crystal	symmetry	case	functional	remark	result
Pb₂CdSSe₂	#5	-	PBEsol	doubtful: it relaxed to a cell whose proportions differ from the given one's by over 8%	hole effective mass (harmonic mean over directions) 0.239 mₑ
CsKTeSe	P3m1	-	HSE06	-	hole effective mass (harmonic mean over directions) 1.940 mₑ
BaSrZr₂As₄O₁₆	#12	-	r2SCAN	doubtful	hole effective mass (harmonic mean over directions) 4.132 mₑ
ZrBrCl	#160	freestanding sheet, 2 layers thick	LDA	-	hole effective mass (harmonic mean over directions) 0.438 mₑ
Hf2ZrS3Se3	P31m	sheet, 1 layer	r2SCAN+D3(BJ)	-	hole effective mass (harmonic mean over directions) 0.226 mₑ
SrBiO₂Cl	#11	-	TM	-	hole effective mass (harmonic mean over directions) 1.698 mₑ
Cs₂PdS₂	#71	-	r2SCAN+SOC	-	hole effective mass (harmonic mean over directions) 1.251 mₑ
Hf2ZrS4Se2	Cm	sheet, 2 layers	rVV10	-	hole effective mass (harmonic mean over directions) 0.230 mₑ
Ga₆Al₄As₅P₃Sb₂	#5	-	r2SCAN	-	hole effective mass (harmonic mean over directions) 0.212 mₑ; E_mix (ref. Ga₃Al₂P₄Sb and Ga₃Al₂As₄Sb, both Imm2) 3.928 meV atom⁻¹
Fr₂Na₃I₅	#12	-	PBEsol	-	hole effective mass (harmonic mean over directions) 0.960 mₑ; G_VRH 5.74 GPa; modulus of elasticity (Hill average) 15.00 GPa; VRH Poisson's ratio 0.305; polycrystalline P-wave velocity 2.147 km/s
SbAs₅S₃Se₆	#8	-	rev-vdW-DF2	doubtful: the gap is so narrow that the bands may be inverted	hole effective mass (harmonic mean over directions) 0.274 mₑ
AgNCO	#11	freestanding sheet, 1L	GAM	-	hole effective mass (harmonic mean over directions) 1.204 mₑ
lutetium oxybromide (LuOBr)	#166	freestanding sheet, 2 layers thick	optB88-vdW	-	hole effective mass (harmonic mean over directions) 1.238 mₑ
CsMnBiCl₆	#149	-	PBEsol	doubtful	hole effective mass (harmonic mean over directions) 4.401 mₑ
BaSrCdPBi	Cmc21	-	r2SCAN+SOC	doubtful: the gap is so narrow that the bands may be inverted	hole effective mass (harmonic mean over directions) 0.232 mₑ
BaCa₄Te₂Se₃	#8	-	AK13	-	hole effective mass (harmonic mean over directions) 0.624 mₑ
Pb₂Cl₅F	#107	-	MGGAC	-	hole effective mass (harmonic mean over directions) 1.151 mₑ
BeZn₃S₄	#215	-	r2SCAN	-	hole effective mass (harmonic mean over directions) 0.478 mₑ; G_VRH 41.76 GPa; modulus of elasticity (Hill average) 107.3 GPa; elastic stiffness constant C11 118.7 GPa; elastic stiffness constant C12 64.97 GPa; elastic stiffness constant C44 56.16 GPa
NaYTl₂Cl₆	#148	-	r2SCAN+SOC	-	hole effective mass (harmonic mean over directions) 3.712 mₑ
Ag₂CdO₄	#88	-	PBEsol	doubtful	hole effective mass (harmonic mean over directions) 1.862 mₑ
KIrS₂	#164	-	r2SCAN	-	hole effective mass (harmonic mean over directions) 0.956 mₑ
ordered CdS₀.₂Se₀.₈	#82	-	r2SCAN	-	hole effective mass (harmonic mean over directions) 0.255 mₑ
FeWO4Cl	P4/nmm	-	r2SCAN	not the ground state	hole effective mass (harmonic mean over directions) 3.013 mₑ; largest atomic spin magnetic moment 4.081 μB
Sr₅TaSb₃O₁₅	#156	-	r2SCAN	-	hole effective mass (harmonic mean over directions) 1.604 mₑ